| Crystal | Symmetry | Functional | Remark | ω_max(Γ) [cm^-1] |
|---|---|---|---|---|
| ThV2H2 | P6/mmm, #191 | PET-OMat-S (machine-learned potential) | without LO-TO splitting | 1137 |
| NiSi2 | Fm-3m | PET-MAD-S 1.6 (machine-learned potential) | without LO-TO splitting | 330 |